Calculated properties

Crystal; Symmetry; System; Functional; Remark; Surface energy γ [J m-2]
Zr₂Se; #58; (110) facet; r2SCAN+rVV10; -; 1.62
Tl2WO4; P212121; (101) surface; r2SCAN+rVV10; -; 0.29
In₂AgZr₅; #140; (110) facet; r²SCAN; -; 1.45
Cu2GaBTe4; I-4; (110) surface; r2SCAN+rVV10; -; 0.50
HfK₂O₃; #62; (011) facet; r²SCAN; -; 0.43
TaNa₃Se₄; #114; (110) facet; r2SCAN+rVV10; -; 0.34
Zr₂ScN₃; #62; (203) facet; r²SCAN; -; 1.57
Bi₂Au₅Sb₄; #164; (011̄6) facet; LDA; -; 0.62
SnGa₇Mg₁₅CuAg₈S₃₂; #1; (110) facet; r²SCAN; -; 0.59
LuPa3N4; P4/nmm; (001) surface; GGA-PBEsol; -; 1.62
Zr4Ge3Si5; Amm2; (101) surface; r²SCAN; -; 1.35
SnAlNaP₂; #160; (112̄6) facet; r2SCAN+rVV10; -; 0.86
Y2BiInS6; Ibca; (110) surface; r²SCAN; -; 0.51
Cu5InSi2Se8; P1; (1-10) surface; r²SCAN; -; 0.27
Hf3W5Se10Cl6F6; Amm2; (100) surface; r2SCAN+rVV10; -; 0.09
LaAs₃O₉; #20; (110) facet; r²SCAN; -; 0.45
Sr2RuTaO6; P21/c; (001) surface; r²SCAN; may be polar; 1.37
AlInZn₂As₂S₂; #4; (100) facet; r²SCAN; -; 0.44
KMg₃PdAs₃O₁₂; #15; (110) facet; r²SCAN; -; 0.63
MoGaAl; Fdd2; (113) surface; r²SCAN; -; 1.80
MoBa₂O₅; #33; (010) facet; r²SCAN; -; 0.48
Hg₆Si₂O₇; #12; (101̄) facet; r²SCAN; -; 0.43
PtNi₂Co₃; #2; (001) facet; r²SCAN; -; 1.66
Ir₃Zr₃SiP₂; #189; (112̄1) facet; GGA-PBEsol; -; 1.91
BiAl₄Sb₃; #215; (110) facet; r2SCAN+rVV10; -; 0.71
Zn2Mn3O8; P4332; (110) surface; r2SCAN+U; -; 0.94
Ta₃ZnAg₃BaO₁₂; #148; (112̄0) facet; r²SCAN; -; 0.89
In₆Ni₂₁MgN₇; #148; (112̄0) facet, without spin polarization; r²SCAN; -; 1.62
ThPt12; Immm; (011) surface; r²SCAN; -; 1.48
Gd₂KH₂S₂; #194; (0001) facet; r²SCAN; -; 0.57
Ti₂KCO₂; #194; (0001) facet; r²SCAN; -; 0.56
GaBa₂; #62; (101) facet; r2SCAN+rVV10; -; 0.51